When HfAs2 (space group Pnma) (r2SCAN structure, axes b < a < c) is calculated with r2SCAN + Boltzmann transport with a constant mean free path (remark: this method missed its lab check; a component's sign depends on the scattering that is assumed; the bands' parts of the mean Hall coefficient nearly cancel, so unequal scattering could change even its sign; so anisotropic that a polycrystal's value can lie far from the mean), the weak-field ordinary Hall coefficient at 295 K with the magnetic field along the a axis is 59.3 ×10⁻¹⁰ m³/C, the ordinary Hall coefficient R0 at 295 K in a weak field parallel to b (negative for electron-like carriers) is -55.0 ×10⁻¹⁰ m³/C, the low-field ordinary Hall coeff. (295 K, B ∥ c, n-type negative) is -2.28 ×10⁻¹⁰ m³/C and the ordinary RH at 295 K (low-field limit, directional average, negative if electron-like) is 0.689 ×10⁻¹⁰ m³/C. When Ti6Ge5 (space group Ibam) (r²SCAN meta-GGA geometry, axes labelled b, a, c from longest to shortest) is calculated with r2SCAN + Boltzmann transport with a constant relaxation time (remark: this method missed its lab check on Hall coefficients for a constant mean free path; the mean Hall coefficient's sign depends on the scattering that is assumed; so anisotropic that a polycrystal's value can lie far from the mean), the weak-field ordinary Hall coefficient at 295 K with the magnetic field along the a axis is 7.67 ×10⁻¹⁰ m³/C, the ordinary Hall coefficient R0 at 295 K in a weak field parallel to b (negative for electron-like carriers) is 0.057 ×10⁻¹⁰ m³/C, the low-field ordinary Hall coeff. (295 K, B ∥ c, n-type negative) is 0.889 ×10⁻¹⁰ m³/C and the ordinary RH at 295 K (low-field limit, directional average, negative if electron-like) is 2.87 ×10⁻¹⁰ m³/C. When YNiGa2 (space group Cmcm) (r2SCAN structure, axes a < c < b) is calculated with PBEsol + Boltzmann transport with a constant relaxation time (remark: the same calculation in r2SCAN missed its lab check on Hall coefficients for a constant mean free path; so anisotropic that a polycrystal's value can lie far from the mean), the weak-field ordinary Hall coefficient at 295 K with the magnetic field along the a axis is 0.766 ×10⁻¹⁰ m³/C, the ordinary Hall coefficient R0 at 295 K in a weak field parallel to b (negative for electron-like carriers) is 2.47 ×10⁻¹⁰ m³/C, the low-field ordinary Hall coeff. (295 K, B ∥ c, n-type negative) is 3.92 ×10⁻¹⁰ m³/C and the ordinary RH at 295 K (low-field limit, directional average, negative if electron-like) is 2.38 ×10⁻¹⁰ m³/C. We ran HSE06 + Boltzmann transport with a constant mean free path on LaIr3Ge2 (space group P6/mmm) (geometry optimized at the r²SCAN level) (remark: the same calculation in r2SCAN missed its lab check; so anisotropic that a polycrystal's value can lie far from the mean) and found that its weak-field ordinary Hall coefficient at 295 K with the magnetic field along the a axis is 1.08 ×10⁻¹⁰ m³/C, its low-field ordinary Hall coeff. (295 K, B ∥ c, n-type negative) is -10.7 ×10⁻¹⁰ m³/C and its ordinary RH at 295 K (low-field limit, directional average, negative if electron-like) is -2.85 ×10⁻¹⁰ m³/C. When beta-MoNi4 (geometry optimized at the r²SCAN level) is calculated with HSE06 + Boltzmann transport with a constant mean free path (remark: the same calculation in r2SCAN missed its lab check), the weak-field ordinary Hall coefficient at 295 K with the magnetic field along the a axis is 0.268 ×10⁻¹⁰ m³/C, the low-field ordinary Hall coeff. (295 K, B ∥ c, n-type negative) is 1.60 ×10⁻¹⁰ m³/C and the ordinary RH at 295 K (low-field limit, directional average, negative if electron-like) is 0.714 ×10⁻¹⁰ m³/C. We ran r2SCAN + Boltzmann transport with a constant mean free path on PbNbS2 (space group P63/mmc) (r2SCAN structure) (remark: this method missed its lab check; so anisotropic that a polycrystal's value can lie far from the mean) and found that its weak-field ordinary Hall coefficient at 295 K with the magnetic field along the a axis is 11.2 ×10⁻¹⁰ m³/C, its low-field ordinary Hall coeff. (295 K, B ∥ c, n-type negative) is 7.40 ×10⁻¹⁰ m³/C and its ordinary RH at 295 K (low-field limit, directional average, negative if electron-like) is 9.92 ×10⁻¹⁰ m³/C. We ran r2SCAN with spin–orbit coupling + Boltzmann transport with a constant relaxation time on A15 Mo3Ga (geometry optimized at the r²SCAN level) (remark: the same calculation in r2SCAN missed its lab check on Hall coefficients for a constant mean free path) and found that its ordinary low-field Hall coefficient RH at 295 K (negative for electrons) is -0.877 ×10⁻¹⁰ m³/C. We ran HSE06 + Boltzmann transport with a constant mean free path on YRuSi (space group Pnma) (relaxed using the r2SCAN functional, b the shortest axis and c the longest) (remark: the same calculation in r2SCAN missed its lab check; so anisotropic that a polycrystal's value can lie far from the mean) and found that its weak-field ordinary Hall coefficient at 295 K with the magnetic field along the a axis is 4.56 ×10⁻¹⁰ m³/C, its ordinary Hall coefficient R0 at 295 K in a weak field parallel to b (negative for electron-like carriers) is 14.2 ×10⁻¹⁰ m³/C, its low-field ordinary Hall coeff. (295 K, B ∥ c, n-type negative) is 5.89 ×10⁻¹⁰ m³/C and its ordinary RH at 295 K (low-field limit, directional average, negative if electron-like) is 8.22 ×10⁻¹⁰ m³/C. When LaPd3S4 (space group Pm-3n) (geometry optimized at the r²SCAN level) is calculated with r2SCAN + Boltzmann transport with a constant mean free path (remark: this method missed its lab check; the mean Hall coefficient's sign depends on the scattering that is assumed; the bands' parts of the mean Hall coefficient nearly cancel, so unequal scattering could change even its sign), the ordinary low-field Hall coefficient RH at 295 K (negative for electrons) is 2.58 ×10⁻¹⁰ m³/C. We ran r2SCAN with spin–orbit coupling + Boltzmann transport with a constant mean free path on Na2Li5Sn4 (space group R-3m) (geometry optimized at the r²SCAN level) (remark: the same calculation in r2SCAN missed its lab check; so anisotropic that a polycrystal's value can lie far from the mean; numerically unsure, as it hardly conducts in one direction) and found that its weak-field ordinary Hall coefficient at 295 K with the magnetic field along the a axis is -0.862 ×10⁻¹⁰ m³/C, its low-field ordinary Hall coeff. (295 K, B ∥ c, n-type negative) is -5.37 ×10⁻¹⁰ m³/C and its ordinary RH at 295 K (low-field limit, directional average, negative if electron-like) is -2.37 ×10⁻¹⁰ m³/C. When LaNiP (space group P63/mmc) (r2SCAN structure) is calculated with r2SCAN + Boltzmann transport with a constant relaxation time (remark: this method missed its lab check on Hall coefficients for a constant mean free path; so anisotropic that a polycrystal's value can lie far from the mean), the weak-field ordinary Hall coefficient at 295 K with the magnetic field along the a axis is 7.68 ×10⁻¹⁰ m³/C, the low-field ordinary Hall coeff. (295 K, B ∥ c, n-type negative) is 9.74 ×10⁻¹⁰ m³/C and the ordinary RH at 295 K (low-field limit, directional average, negative if electron-like) is 8.37 ×10⁻¹⁰ m³/C. When Lu2Ni2In (space group P4/mbm) (geometry optimized at the r²SCAN level) is calculated with r2SCAN + Boltzmann transport with a constant mean free path (remark: this method missed its lab check; the bands' parts of the mean Hall coefficient nearly cancel, so unequal scattering could change even its sign), the weak-field ordinary Hall coefficient at 295 K with the magnetic field along the a axis is -0.678 ×10⁻¹⁰ m³/C, the low-field ordinary Hall coeff. (295 K, B ∥ c, n-type negative) is -0.626 ×10⁻¹⁰ m³/C and the ordinary RH at 295 K (low-field limit, directional average, negative if electron-like) is -0.660 ×10⁻¹⁰ m³/C. We ran r2SCAN + Boltzmann transport with a constant relaxation time on Zr3Al2 (space group P42/mnm) (geometry optimized at the r²SCAN level) (remark: this method missed its lab check on Hall coefficients for a constant mean free path; so anisotropic that a polycrystal's value can lie far from the mean) and found that its weak-field ordinary Hall coefficient at 295 K with the magnetic field along the a axis is 1.12 ×10⁻¹⁰ m³/C, its low-field ordinary Hall coeff. (295 K, B ∥ c, n-type negative) is 5.31 ×10⁻¹⁰ m³/C and its ordinary RH at 295 K (low-field limit, directional average, negative if electron-like) is 2.52 ×10⁻¹⁰ m³/C. We ran r2SCAN + Boltzmann transport with a constant relaxation time on polarite (Pd2PbBi) (relaxed using the r2SCAN functional, b the shortest axis and c the longest) (remark: this method missed its lab check on Hall coefficients for a constant mean free path; a component's sign depends on the scattering that is assumed) and found that its weak-field ordinary Hall coefficient at 295 K with the magnetic field along the a axis is -4.48 ×10⁻¹⁰ m³/C, its ordinary Hall coefficient R0 at 295 K in a weak field parallel to b (negative for electron-like carriers) is 1.02 ×10⁻¹⁰ m³/C, its low-field ordinary Hall coeff. (295 K, B ∥ c, n-type negative) is -0.784 ×10⁻¹⁰ m³/C and its ordinary RH at 295 K (low-field limit, directional average, negative if electron-like) is -1.42 ×10⁻¹⁰ m³/C. When RhSn2 (space group I4/mcm) (geometry optimized at the r²SCAN level) is calculated with LAK + Boltzmann transport with a constant mean free path (remark: the same calculation in r2SCAN missed its lab check), the weak-field ordinary Hall coefficient at 295 K with the magnetic field along the a axis is 1.95 ×10⁻¹⁰ m³/C, the low-field ordinary Hall coeff. (295 K, B ∥ c, n-type negative) is 0.184 ×10⁻¹⁰ m³/C and the ordinary RH at 295 K (low-field limit, directional average, negative if electron-like) is 1.36 ×10⁻¹⁰ m³/C. We ran LAK + Boltzmann transport with a constant mean free path on Td-TaIrTe4 (structure optimized with r2SCAN, axes chosen so that c > b > a) (remark: the same calculation in r2SCAN missed its lab check; without dispersion, so weakly bound layers or chains may lie too far apart; its Fermi surface is small, so slight doping could change this greatly; a component's sign depends on the scattering that is assumed; so anisotropic that a polycrystal's value can lie far from the mean; numerically unsure, as it hardly conducts in one direction) and found that its weak-field ordinary Hall coefficient at 295 K with the magnetic field along the a axis is 692 ×10⁻¹⁰ m³/C, its ordinary Hall coefficient R0 at 295 K in a weak field parallel to b (negative for electron-like carriers) is 120 ×10⁻¹⁰ m³/C, its low-field ordinary Hall coeff. (295 K, B ∥ c, n-type negative) is -194 ×10⁻¹⁰ m³/C and its ordinary RH at 295 K (low-field limit, directional average, negative if electron-like) is 206 ×10⁻¹⁰ m³/C.